formula & symmetry & case & method & remark & result \\
\hline
tetragonal TiNbO4 & I4_1md, #109 & double counting: fixed, bands: r2scan, kelvin: 600, wavelength: 5000 & r2SCAN+DMFT at 600 K with no U on the anions and a fixed double counting & - & paramagnetic gap from the DMFT optics calculation 0.0 eV; DMFT reflectance at 5000 nm 92 %; absorption coefficient at a wavelength of 5000 nm from dynamical mean-field theory 30.4 per μm; optical spectral weight ratio SW_DMFT/SW_band (0.5 eV cutoff) 80 %; α_sol (flat metal surface, DMFT) 69 %; visible light transmittance of a 10 nm metal film (DMFT) 92 % \\
monoclinic LiHoMgWN4 & Pc, #7 & - & r2SCAN & 4f moments left out & net spin moment 0.00 μB/atom \\
orthorhombic Tc3O8 & Cmmm, #65 & - & r2SCAN & - & formation energy from the elements -1.49 eV per atom \\
tetragonal Ag2CdSiTe4 & I-42m, #121 & temperature: 300, bands: hse06, carriers: holes, doping: 19 & phonons at Γ and the response to a field (r2SCAN+rVV10) & - & DC dielectric constant specified in the AMSET settings 11.7; ħω_po 18 meV \\
Sc4ZrC2N3 & R-3m & - & r2SCAN & - & net spin moment 0.00 μB/atom \\
monoclinic La2ScGaO6 & P2_1/c, #14 & - & HSE06 & - & volume 12.5 Å³ per atom \\
calcite-type aluminum orthoborate & - & temperature: 300 & r2SCAN & - & lattice thermal conductivity along the most conductive direction at 300 K (BTE, r2SCAN) 45.20 W m-1 K-1; isotropic average of the lattice thermal conductivity tensor at 300 K without isotopic disorder (phonon Boltzmann equation, r2SCAN meta-GGA) 44.93 W m-1 K-1; four-phonon contribution to the total scattering rate of heat-carrying phonons at 300 K (BTE, r2SCAN) 3.3 %; phonon mean-free-path at a normalised accumulated thermal conductivity of 0.5 at 300 K (Peierls–Boltzmann equation, r²SCAN) 36.5 nm; κ_ph,a (300 K, r2SCAN BTE) 45.20 W m-1 K-1; lattice thermal cond. κ_latt ∥ b (T = 300 K, r2SCAN, Boltzmann eq.) 45.20 W m-1 K-1 \\
SrIr2Sb2 & P4/nmm & (100) surface & r2SCAN & - & electron work function 3.84 eV \\